Calculated properties

r2SCAN with HSE06 band edges predicts that an Y-site vacancy in double perovskite strontium yttrium tantalate has an emission bandwidth at room temperature for electron capture by a center of charge -2 of 0.74 eV.
HSE06 + SOC gives holes in vacancy-ordered double perovskite cesium hexabromoplatinate(IV) a S (600 K, doping 1e+18 cm⁻³) of 766 μV/K, a S (600 K, doping 1e+19 cm⁻³) of 568 μV/K, a S (600 K, doping 1e+20 cm⁻³) of 372 μV/K and a S (600 K, doping 1e+21 cm⁻³) of 191 μV/K.